1. AuNa2Ag [I-4m2]: RPA@r2SCAN (remark: doubtful: it includes the strain energy of another functional's geometry) energy of mixing from AuAg3 and AuNa3 in the I4/mmm structure -4.466 meV/atom